DFT results

crystal & case & method & remark & result \\
\hline
Ni(CH$_{3}$N(CH$_{3}$)CH$_{2}$C(CH$_{3}$)O)(ads) on NiSi(111) terminated by a mixed Ni/Si layer & - & r2SCAN+rVV10//rev-vdW-DF2 & the same calculation in rev-vdW-DF2 missed its lab check & formation energy relative to Ni(s), CH$_{4}$(g), H$_{2}$O(g), NH$_{3}$(g) and H$_{2}$(g) 2.88 eV \\
surface monovacancy on fcc Ir(110) & ideal cut & RPBE & not checked against measurements & E$_{f}$ (relative to bulk) 0.45 eV \\
O_i in a melt-quenched a-InGaZnO$_{4}$ model, dT/dt = -3 K/ps during the quench & at a site where it rests at charge 0 as a peroxide ion, with O bonded to Zn at 1.97 Å, Ga at 2.11 Å, In at 2.29 Å, and O bonded to Zn at 2.08 Å, Zn at 2.14 Å, Fermi level at the conduction band minimum, against ½O2 & DFT-HSE06 & a learned potential made the glass; not checked against measurements, and a related check on crystals missed; a single hole may be bound too weakly; one site in one model & energy required to form the defect in charge state -1 0.32 eV \\
CHCNCH on Ru(10$\bar{1}$1) & - & RPBE//rev-vdW-DF2 & the same calculation in rev-vdW-DF2 missed its lab check & formation energy referenced to gas-phase CH$_{4}$, NH$_{3}$ and H$_{2}$ 4.92 eV \\
peroxide O-O dimer (self-trapped holes, defect charge +2) in amorphous In-Zn-O (1:2 In:Zn) & on atoms within a few Å of an O site at the top of the valence band, originally bonded to Zn at 1.89 Å, Zn at 2.00 Å, In at 2.17 Å, In at 2.51 Å, Fermi level at the conduction band minimum, against the perfect film & HISS & a learned potential made the glass; not checked against measurements, and a related check on crystals missed; one site in one model; includes a lasting rearrangement of the glass & energy required to form the defect in charge state +2 3.85 eV \\
CH3C(C)CH adsorbed on Al/Ni-terminated NiAl(110) & - & RPBE//rev-vdW-DF2 & the same calculation in rev-vdW-DF2 missed its lab check & E$_{f}$ (vs. CH$_{4}$(g), H$_{2}$(g)) 6.13 eV \\
interstitial-type H defect near the interface of a monoclinic HfO$_{2}$(001) layer on non-crystalline SiO$_{2}$ & 6.3 Å into the amorphous SiO2 from interface 1, bonded to 1 O at charge +1, bonded to 1 Si at charge -1, Fermi level at the VBM of monoclinic HfO2, against H2 molecules & DFT-HSE06 & one site in one model; its depth differs with its charge; not checked against measurements & formation energy of the -1 charge state 5.62 eV \\
adsorbed Pt(CH$_{3}$)(CO)$_{2}$ on the Si-terminated (011) facet of PtSi (axes chosen so that b < a < c) & - & r2SCAN+rVV10//rev-vdW-DF2 & the same calculation in rev-vdW-DF2 missed its lab check & formation energy referenced to solid Pt and gas-phase CH$_{4}$, H$_{2}$O and H$_{2}$ 4.48 eV \\
Rh(CH3NC(CH3)NCH2) adsorbed on Al/Rh-terminated RhAl(110) & - & r2SCAN+rVV10//rev-vdW-DF2 & the same calculation in rev-vdW-DF2 missed its lab check & formation energy referenced to solid Rh and gas-phase CH$_{4}$, NH$_{3}$ and H$_{2}$ 5.09 eV \\
cyclo[CH(SiI2)CHCHCHCH] adsorbed on Si-terminated C49-TiSi2(021) (axes a < c < b) & - & r2SCAN+rVV10//rev-vdW-DF2 & the same calculation in rev-vdW-DF2 missed its lab check; some starts fell apart, so it may be short-lived & formation energy with HI(g), SiH$_{4}$(g), CH$_{4}$(g) and H$_{2}$(g) as reference species 3.66 eV \\
CCCHCC on the Sc/Si-terminated ScSi(010) surface (c < a < b setting) & - & RPBE//rev-vdW-DF2 & the same calculation in rev-vdW-DF2 missed its lab check & E$_{f}$ (vs. CH$_{4}$(g), H$_{2}$(g)) 8.88 eV \\
F interstitial in amorphous In-Zn-O (In:Zn = 1:5) & at a site where it rests at charge -1 as a fluoride ion, with F bonded to Zn at 1.99 Å, Zn at 2.01 Å, Zn at 2.17 Å, Fermi level at the conduction band minimum, against ½F2 & HSE06 (relaxed in HSE06) & a learned potential made the glass; not checked against measurements; one site in one model; includes a lasting rearrangement of the glass & energy required to form the defect in charge state -1 -3.45 eV \\
Al(N(CH3)2)Cp adsorbed on Al-terminated θ-CuAl2(001) & - & rev-vdW-DF2 & this method missed its lab check & formation energy referenced to solid Al and gas-phase CH$_{4}$, NH$_{3}$ and H$_{2}$ 5.76 eV \\
interstitial H near the interface of nitrided SiO2 on 4H-SiC(11-20) & 6.8 Å into the 4H-SiC from interface 2, bonded to 1 C at charge +1, bonded to 4 Si at charge -1, Fermi level at the VBM of 4H-SiC, against H2 molecules & HISS & one site in one model; not checked against measurements & formation energy of the +1 charge state 0.39 eV; formation energy of the 0 charge state 3.16 eV; formation energy of the -1 charge state 4.68 eV \\
Al(CH$_{3}$)$_{3}$I adsorbed on Al-terminated γ-TiAl(110) & - & r2SCAN+rVV10//rev-vdW-DF2 & the same calculation in rev-vdW-DF2 missed its lab check; the slab's lower magnetic state isn't used & formation energy referenced to solid Al and gas-phase CH$_{4}$, HI and H$_{2}$ -0.06 eV \\
an O vacancy near the interface of Al2O3 on Ge(001) & 1.4 Å into the amorphous Al2O3 from interface 1, the upper (001) face of Ge against Al2O3, at a site bonded to 1 Al + 1 Ge, Fermi level at the VBM of Ge, against O2 molecules & HISS & one site in one model; includes a wider rearrangement of the stack; the carrier is trapped on other atoms nearby; not checked against measurements & formation energy of the +1 charge state 2.61 eV \\
an interstitial O2 molecule in amorphous In-Ga-Zn oxide (In:Ga:Zn = 1:1:4) & at a site beside a void where it rests at charge 0 as a triplet O2 molecule, with O bonded to Zn at 2.44 Å, and O bonded to no metal, Fermi level at the conduction band minimum, against O2 gas & DFT-r2SCAN & a learned potential made the glass; not checked against measurements, and a related check on crystals missed; without dispersion; one site in one model & energy required to form the defect in charge state 0 0.58 eV; energy required to form the defect in charge state -1 -0.14 eV; energy required to form the defect in charge state -2 -0.23 eV \\
hydrogen interstitial (H_i) in the vicinity of the Al$_{2}$O$_{3}$–4H-SiC(0001) interface & 1.2 Å into the amorphous Al2O3 from interface 1, the Si face, (0001), of 4H-SiC against Al2O3, bonded to 1 O at charge +1, bonded to 2 Al at charge -1, Fermi level at the VBM of 4H-SiC, against H2 molecules & DFT-HSE06 & one site in one model; includes a wider rearrangement of the stack; its depth differs with its charge; not checked against measurements & formation energy of the -1 charge state 2.92 eV \\
AlFI$_{3}$* on Al-terminated Al$_{3}$Ti(110) & - & r2SCAN+rVV10//rev-vdW-DF2 & the same calculation in rev-vdW-DF2 missed its lab check & formation energy referenced to solid Al and gas-phase HF, HI and H$_{2}$ -6.42 eV \\
chlorine substituting for oxygen in amorphous In$_{2}$O$_{3}$ & at an O site originally bonded to In at 2.12 Å, In at 2.15 Å, In at 2.17 Å, In at 2.47 Å, Fermi level at the conduction band minimum, against ½Cl2 and ½O2 & DFT-r2SCAN & a learned potential made the glass; not checked against measurements; one site in one model & energy required to form the defect in charge state +1 0.82 eV \\
CH$_{3}$C(CH$_{2}$)CH$_{2}$ on Mo(111) & - & r2SCAN+rVV10//rev-vdW-DF2 & the same calculation in rev-vdW-DF2 missed its lab check & E$_{f}$ (vs. CH$_{4}$(g), H$_{2}$(g)) 2.28 eV \\
SiF$_{2}$I on Ni-terminated δ-Ni$_{2}$Si(100), indexed with b < a < c & - & optB88-vdW//rev-vdW-DF2 & the same calculation in rev-vdW-DF2 missed its lab check; a bond is so stretched that an adsorbate may be little more than its pieces & formation energy with HF(g), SiH$_{4}$(g), HI(g) and H$_{2}$(g) as reference species -5.24 eV \\
CCCHCHO on Cu(111) & - & r2SCAN+rVV10//rev-vdW-DF2 & the same calculation in rev-vdW-DF2 missed its lab check & formation energy referenced to gas-phase CH$_{4}$, H$_{2}$O and H$_{2}$ 6.87 eV \\
AlCl2* on Rh(111) & - & rev-vdW-DF2 & this method missed its lab check; some starts fell apart, so it may be short-lived & energy of formation from Al(s), HCl(g) and H$_{2}$(g) -4.05 eV \\